DFT results

[r2SCAN+rVV10] Nb12TlAs4Te12 (space group Cm, no. 8): density = 7.73 g/cm³, energy above competing phases = -2 meV/atom, cohesive energy = 4.97 eV/atom, states at Fermi level = 0.36 per eV per atom